{"compound": "As1 H1 Li2 Sr1", "space_group": "Cmcm", "method": "SG4", "transverse sound velocity vt of the polycrystalline aggregate [km s⁻¹]": 2.958, "Debye temperature (elastic) [K]": 379.7}
{"compound": "Au1 Cu1 Pd5 Sn1", "space_group": "Amm2", "method": "PET-MAD-S 1.6 (machine-learned potential)", "transverse sound velocity vt of the polycrystalline aggregate [km s⁻¹]": 1.836, "Debye temperature (elastic) [K]": 247.1}
{"compound": "Au2 Bi1 In3 Pd10", "space_group": "Pmmm", "method": "PET-OMAD-S (machine-learned potential)", "transverse sound velocity vt of the polycrystalline aggregate [km s⁻¹]": 2.065, "Debye temperature (elastic) [K]": 272.9}
{"compound": "Ni6 Pd2 Sb1 Sn3", "space_group": "Pmm2", "method": "PBEsol", "transverse sound velocity vt of the polycrystalline aggregate [km s⁻¹]": 2.251, "Debye temperature (elastic) [K]": 300.4}
{"compound": "Cr8 Nb3 Ta1", "space_group": "P-4m2", "method": "PET-OMat-S (machine-learned potential)", "transverse sound velocity vt of the polycrystalline aggregate [km s⁻¹]": 2.713, "Debye temperature (elastic) [K]": 378.0}
{"compound": "Ga1 N6 Sc5", "space_group": "C2/m", "method": "PBEsol", "transverse sound velocity vt of the polycrystalline aggregate [km s⁻¹]": 5.476, "Debye temperature (elastic) [K]": 814.2}
{"compound": "Au1 Pd1 Ti3 Zr1", "space_group": "I4/mmm", "method": "PET-OMat-S (machine-learned potential)", "remark": "doubtful: it relaxed to a cell whose proportions differ from the given one's by over 8%", "transverse sound velocity vt of the polycrystalline aggregate [km s⁻¹]": 2.031, "Debye temperature (elastic) [K]": 261.1}
{"compound": "Si3 Sn1", "space_group": "Cm", "method": "r2SCAN", "transverse sound velocity vt of the polycrystalline aggregate [km s⁻¹]": 3.466, "Debye temperature (elastic) [K]": 389.5}
{"compound": "Ge2 Se8 Si1 Sn1", "space_group": "C2", "method": "r2SCAN", "transverse sound velocity vt of the polycrystalline aggregate [km s⁻¹]": 1.660, "Debye temperature (elastic) [K]": 178.5}
{"compound": "Ba4 Ca2 Ge1 Sn1 Te8", "space_group": "C2/m", "method": "MACE-MPA-0 (machine-learned potential)", "transverse sound velocity vt of the polycrystalline aggregate [km s⁻¹]": 2.019, "Debye temperature (elastic) [K]": 199.5}
{"compound": "Co1 Cu6 Pd5 Sn4", "space_group": "Fmmm", "method": "PET-OMat-S (machine-learned potential)", "transverse sound velocity vt of the polycrystalline aggregate [km s⁻¹]": 1.770, "Debye temperature (elastic) [K]": 240.4}
{"compound": "Ag1 O6 Pd2 Pt1", "space_group": "Cmmm", "method": "MACE-MPA-0 (machine-learned potential)", "transverse sound velocity vt of the polycrystalline aggregate [km s⁻¹]": 2.458, "Debye temperature (elastic) [K]": 359.3}